First-principles data

Q: What does PBE0-D3(BJ) give for gaseous SnH2?
A: The dipole moment of the molecule, μ is 0.67 D, the HOMO eigenvalue is -6.62 eV, the computed HOMO/LUMO gap, ΔEH-L is 3.63 eV, the zero-point energy (ZPE) is 25.4 kJ/mol, the standard absolute molar entropy, 298 K is 230 J/(mol K) and the harmonic frequency of the mode with the highest IR intensity is 1730 cm-1.

Task: estimate the HSE06 on r2SCAN geometries result for an O atom (bonded to 2 In, 1 Ga and 1 Zn at 1.93 to 2.22 Å) in a-InGaZnO4 obtained at a quenching rate of 270 K ps⁻¹ (quenched structure 4, no defects) (remark: such values missed their lab check; a learned potential made the glass).
Answer: ¹⁷O QCC (C_Q) -2.57 MHz

Q: What does LAK on r2SCAN geometries give for an O atom (bonded to 2 Ga and 1 Zn; 3.57 Å from the defect) at interstitial H (charge -1; as H on metal; nearest metals Ga at 1.6 Å, Zn at 1.9 Å, Zn at 2.6 Å, Ga at 2.7 Å and Ga at 3.1 Å) in amorphous phase of In-Ga-Zn-O with 1:3:6 cation stoichiometry (remark: such values missed their lab check; a learned potential made the glass; usually not the lowest form at this charge)?
A: The ¹⁷O QCC (C_Q) is 3.49 MHz.

Q: What does RPBE-D3//r2SCAN+rVV10 give for GeEt4 adsorbed on α-cristobalite SiO2(101) with 4.9 single silanols per nm² (molecular adsorbate, areal density 0.61 nm⁻²) (remark: the same calculation in r2SCAN+rVV10 missed its lab check)?
A: The Ead (negative values indicate attraction to the surface) is -0.60 eV.

Task: estimate the rev-vdW-DF2 result for the band of the O-H stretch of OH bonded to two Al (the lower in wavenumber of 2 such; one mode per cell) at the reacting site before the step O-H* + SiMe2(NMe2)2 → O-SiMe2(NMe2)* + HNMe2 on hydroxylated α-Al2O3(0001) (15.3 bridging OH/nm²) (1.4 nm² per periodic cell).
Answer: average length of the bonds undergoing the stretching vibration 0.972 angstrom

Task: estimate the transition-state theory on r2SCAN+rVV10 result for bis(ethylbenzene)molybdenum adsorbed on a full inhibitor layer of bis(dimethylamino)dimethylsilane (bound by SiMe2(NMe2)2 → SiC4H12N* + C2H6N*; 1.1 per nm²) on clean TiN(100) (in-plane cell area 1.78 nm²) (remark: not checked against measurements; a structure isn't fully relaxed; with estimated vibrations).
Answer: Arrhenius Ea for molecular desorption at 250 °C 0.72 eV, lg(A/s⁻¹) for desorption of the undissociated molecule, T = 250 °C 18.4, base-10 logarithm of the rate constant for desorption of the intact molecule in s⁻¹ at 150 °C 9.9, base-10 logarithm of the rate constant for desorption of the intact molecule in s⁻¹ at 250 °C 11.6 and base-10 logarithm of the rate constant for desorption of the intact molecule in s⁻¹ at 350 °C 12.6

Q: What does RPBE ΔSCF on r2SCAN+rVV10 geometries give for a surface Ir atom (bonded to 9 Ir, and to O of the adsorbate; 1.2 Å below the adsorbate-free surface's top heavy atom) beside intact adsorbed AlMe2(OiPr) on Ir(111) slab with a p(2×2) array of O adatoms in threefold fcc positions (¼ monolayer) (θ = 0.98 nm⁻²) (remark: its lab check passed, but had no case like this; at best metastable, as a reacted form is lower)?
A: The Ir 4f7/2 core-level binding energy (CLBE, Fermi-level reference, aligned to one measured peak) is 60.54 eV and the ΔBE(Ir 4f7/2) vs. the substrate peak is -0.27 eV.

Q: What does HSE06 on r2SCAN geometries give for an O atom (bonded to 3 In; 3.32 Å from the defect) at an O vacancy holding one H (charge -1; as H on metal; the missing O was bonded to 3 In; nearest metals In at 1.4 Å, In at 1.9 Å, In at 2.3 Å, In at 3.1 Å and In at 3.8 Å) in amorphous form of In2O3 (remark: such values missed their lab check; a learned potential made the glass; metals trap two of the electrons, and in HSE06 such forms are almost never as stable as charge +1)?
A: The ¹⁷O QCC (C_Q) is 4.61 MHz.

Q: What does optB86b-vdW on r2SCAN geometries give for Cu on Al's site in Al3Sc (Pm-3m) (rich limits set by the pure elements or spontaneous vacancies, ignoring other compounds) (remark: not checked against measurements)?
A: The solution energy of Cu under Al-rich conditions, relative to bulk Cu is 0.05 eV and the solution energy of Cu under Sc-rich conditions, relative to bulk Cu is -0.59 eV.

Task: estimate the r2SCAN meta-GGA result for KCu4As2 (R-3m, No. 166) (r2SCAN-relaxed structure).
Answer: average Fermi velocity 6.90 ×10⁵ m/s

Task: estimate the r2SCAN + defect scattering theory result for B on the Al site in NiAl (Pm-3m, No. 221) (remark: not checked against measurements; may not be converged with the cell's size).
Answer: dρ_0/dc (c → 0) 3.53 μΩ cm per at.%

Task: estimate the PBEsol on r2SCAN geometries result for shear displacement of 1/2[1-10] across the (111) slip plane in Si (Fd-3m, No. 227) (shuffle set, 3% tensile strain normal to the slip plane, including work against the constant normal stress) (remark: not checked against measurements).
Answer: γ_usf, relaxed parallel as well as perpendicular to the slip plane 1467 mJ/m²

Q: What does optB88-vdW//rev-vdW-DF2 give for the reaction Ru(C2H4)Cp(CO)2* → RuCp(CO)2* + C2H4* on Ru(10-15) (remark: this method puts whole depositions too far uphill)?
A: The reaction energy relative to isolated adsorbed species, without coadsorbate interactions is -0.92 eV.

Q: What does r2SCAN meta-GGA give for an O atom (bonded to 1 In, 1 Ga and 1 Zn; 3.69 Å from the defect) at interstitial H (charge -1; as H on metal; nearest metals Zn at 1.7 Å, In at 2.0 Å, In at 2.6 Å, Zn at 3.0 Å and Ga at 3.1 Å) in amorphous In-Ga-Zn oxide (In:Ga:Zn = 1:2:1) (remark: such values missed their lab check; a learned potential made the glass; usually not the lowest form at this charge)?
A: The ¹⁷O QCC (C_Q) is 4.78 MHz and the asymmetry parameter η of the electric field gradient tensor is 0.61.

Q: What does transition-state theory on rev-vdW-DF2//r2SCAN+rVV10 give for the reaction C2H3O2* + H* → AcOH at a full inhibitor layer of acetic acid (bound by AcOH + NH2* → C2H3O2* + NH3; 4.3 per nm²) on amorphous Si3N4 with 4.3×10¹⁴ cm⁻² NH2 and 4.3×10¹⁴ cm⁻² NH (in-plane cell area 1.16 nm²) (remark: r2SCAN+rVV10 missed its lab check on layers' densities and losses; its edge-sharing tetrahedra may be unusually reactive; one patch of a glass that a learned potential made; the slab has a lower form)?
A: The EA (Arrhenius) for volatile product desorption at 250 °C is 1.92 eV and the decadic logarithm of the rate constant for release of the gaseous product from the surface in s⁻¹ at 250 °C is -0.2.

Task: estimate the B2GP-PLYP-D3(BJ)//ωB97X-D3(BJ) result for the gas-phase dissociative electron attachment e⁻ + SbFCl2 → SbCl2 + F⁻ (remark: not checked against measurements).
Answer: thermodynamic threshold (T = 0 K) 1.24 eV

Q: What does scalar-relativistic MP2 give for the Be + Cs system (two neutral atoms in free space) (classical trajectories on the repulsive branch of the lowest potential curve found, at the stated c.m. energy) (remark: not checked against measurements)?
A: The transport cross section at 100 eV is 2.94 Å², the transport cross section at 300 eV is 1.50 Å², the transport cross section at 1000 eV is 0.647 Å² and the transport cross section at 3000 eV is 0.262 Å².

Q: What does HSE06 on r2SCAN geometries give for an In atom (bonded to 4 O and 1 H; to 5 O without the defect; 2.21 Å from the defect) at an O vacancy holding one H (charge +1; as H on metal; the missing O was bonded to 1 In, 1 Ga and 2 Zn; nearest metals Zn at 2.0 Å, Zn at 2.0 Å, In at 2.2 Å, Ga at 2.5 Å and Zn at 3.4 Å) in amorphous phase of In-Ga-Zn-O with 1:1:2 cation stoichiometry (remark: such values missed their lab check, which had only other elements; a learned potential made the glass)?
A: The ¹¹⁵In nuclear quadrupole coupling constant (C_Q) is 240 MHz.

Q: What does dielectric-dependent r2SCAN hybrid on r2SCAN geometries give for 30° Shockley partials in SiC (F-43m, No. 216) (Burgers vector 1/6⟨112⟩, line along ⟨110⟩, glide plane (111), core structure: glide set, with its core atoms paired along the line, dipole array with cores 15 Å apart) (remark: the same calculation in HSE06 missed its lab check)?
A: The energy of the highest occupied state above the bulk valence band maximum, taken over both cores, for a bulk band gap of 2.6 eV is 0.54 eV and the lowest unoccupied level relative to the bulk VBM (over both cores, bulk band gap 2.6 eV) is 2.74 eV.

Task: estimate the RPBE//rev-vdW-DF2 result for VCl2 (C2/m, No. 12) (remark: not checked against measurements; open d shells are described poorly without a U).
Answer: harmonic formation free energy at 200 °C relative to solid V and gaseous Cl2 at 1 bar -0.864 eV/atom, harmonic formation free energy at 300 °C relative to solid V and gaseous Cl2 at 1 bar -0.809 eV/atom and harmonic formation free energy at 400 °C relative to solid V and gaseous Cl2 at 1 bar -0.755 eV/atom

Task: estimate the TASK result for O interstitial near the SiO2/Si3N4 interface (d = 1.9 Å from interface 1 into a-SiO2, bonding: 2 Si (q = +2), 2 Si (q = -2)) (remark: one site in one model; a metastable level in HSE06; includes a wider rearrangement of the stack; the defect moves or rebonds away from this site; the same calculation in HSE06 missed its lab check).
Answer: E(0/-1) − EV, with EV of amorphous Si3N4 2.71 eV

Q: What does PBE0-D3(BJ)/SMD//B3LYP-D4 give for HF-assisted water attack on SiH2(SiH3)–F (molecular model of halogen-etched silicon) with Si–F bond rupture in aqueous solution (3 extra explicit H2O, [etchant] = 1 M, associative pathway) (remark: this method missed its lab check)?
A: The overall free-energy barrier ΔG‡ (25 °C, largest climb from the reactants or any earlier minimum) is 59.0 kJ/mol and the log10 of the Eyring rate constant per bond (s⁻¹) at 25 °C and 1 M etchant is 2.5.

Q: What does r2SCAN+SOC give for NbCoSi (Pnma, No. 62) (after r2SCAN structural relaxation, unit cell with b < a < c)?
A: The ρ₀λ product along a (constant mean free path approximation) is 65.7 ×10⁻¹⁶ Ω m², the b-axis ρ₀λ figure of merit in the constant-mean-free-path approximation is 35.9 ×10⁻¹⁶ Ω m², the c-axis ρ₀λ figure of merit in the constant-mean-free-path approximation is 46.8 ×10⁻¹⁶ Ω m² and the ρλ (constant λ, from direction-averaged σ) is 46.6 ×10⁻¹⁶ Ω m².

Q: What does r2SCAN+rVV10 give for MoF6 on the bare platinum (111) surface (molecular adsorbate, areal density 0.94 nm⁻²)?
A: The surface deformation energy is 0.01 eV, the E_def(adsorbate) is 0.08 eV, the interaction energy of the deformed adsorbate and surface is -0.73 eV and the ΔEc,nl on adsorption (nonlocal dispersion term) is -0.36 eV.

Q: What does rev-vdW-DF2 give for RuO3 adsorbed on Al-terminated RuAl(100) precovered with 16.7 O per nm² (1.07 nm² cell) (remark: this method missed its lab check on clean surfaces; the surface itself rearranges; the layer rearranges into a lower form than its reference; an adsorbed state may be short-lived; the layer has a lower arrangement that the search missed)?
A: The adsorption energy, with more negative values meaning stronger binding is -2.90 eV and the ΔΔE_ads vs. clean surface (positive = weaker binding) is 3.68 eV.

Q: What does r2SCAN+rVV10 give for a neutral Mg atom on Ga's site in 2×2-reconstructed GaN(0001) surface with N adatoms and H coverage (in-plane supercell area 1.05 nm²) (remark: this method missed its lab check; the polar slab has an unscreened field)?
A: The segregation energy, E(atomic layer 3) − E(atomic layer 5) is -0.54 eV.

Task: estimate the HSE06 hybrid DFT result for C on the B site in c-BN (charge 0, spin 1/2, about C3v symmetry, nucleus: N with 4 B at 1.55 to 1.57 Å, 2.95 Å from the atom with the most spin, mean of 3 alike) (remark: this charge is never the stable one).
Answer: ¹⁴N principal hyperfine coupling constant (smallest in magnitude) 2.73 MHz, intermediate-magnitude principal value of the ¹⁴N hyperfine tensor 2.80 MHz, principal ¹⁴N hyperfine coupling constant of largest magnitude 3.23 MHz and core spin-polarisation contribution to the ¹⁴N Fermi contact term 0.09 MHz

Q: What does r2SCAN-D4/SMD//B3LYP-D4 give for aqueous Ge–H oxidation of germanium, modeled as a Ge(GeH3)2F-H cluster, with peracetic acid as the oxidant (multistep oxidation in 1 M etchant with 3 extra explicit solvent waters) (remark: this method missed its lab check; the change with temperature is unreliable; B3LYP-D4 and ωB97M-V disagree, so the saddle may be misplaced; ωB97M-V's barriers for Ge and SiGe are far above those from measured etch rates)?
A: The log10 of the Eyring rate constant per bond (s⁻¹) at 80 °C and 1 M etchant is 2.4.

Q: What does scalar-relativistic MP2 give for the C + La system (two neutral atoms in free space) (lowest state found, referenced to the free atoms) (remark: not checked against measurements)?
A: The E_int at R = 0.15 Å is 10996.5 eV, the E_int at R = 0.2 Å is 6303.3 eV, the E_int at R = 0.25 Å is 3884.2 eV, the E_int at R = 0.35 Å is 1778.7 eV, the E_int at R = 0.4 Å is 1279.3 eV and the E_int at R = 0.45 Å is 934.7 eV.

Q: What does r2SCAN+rVV10 give for the reaction CH3* → CH2* + H* (decomposition of an adsorbed fragment; the group's H moves to a surface N atom that is three or more bonds from its site, and its C atom bonds to a surface Ga atom that is two bonds from its site) at two bonded surface atoms (Ga-CH3 and N-H) on otherwise adsorbate-free GaN(10-10) surface (in-plane supercell area 1.32 nm²) (remark: this method missed its lab check on barriers)?
A: The ΔE‡ is 2.32 eV and the activation energy of the reverse reaction is 2.16 eV.

Task: estimate the rev-vdW-DF2 result for AlBr/Al3Ta(110) (Al-terminated) (remark: this method missed its lab check on binding energies; the surface itself rearranges; some starts fell apart, so it may be short-lived).
Answer: harmonic free energy of adsorption at 10 Pa and 200 °C -0.34 eV, harmonic free energy of adsorption at 10 Pa and 300 °C -0.09 eV and harmonic free energy of adsorption at 10 Pa and 400 °C 0.15 eV

Q: What does HSE06 ΔSCF on r2SCAN+rVV10 geometries give for an O atom (in C5H9O2; bonded to H and C; donating an H bond to O) of reacted acetylacetone (enol) (turned into C5H9O2 (with H from the slab, on Si)) on H:Si0.5Ge0.5(100)-(2×1) with both atoms of every dimer singly H-terminated (θ = 0.82 nm⁻²) (remark: not checked against measurements; one random arrangement of the alloy; other products may be lower)?
A: The core-level O 1s binding-energy shift (relative to O bonded to H and C in gaseous Hacac) is -1.34 eV.